First-principles data

Task: estimate the r²SCAN+SOC result for calcium iridate in P6322, no. 182 (+1.5% biaxial strain in the (0001) plane) (remark: doubtful).
Answer: strain energy per atom 3.351 meV/atom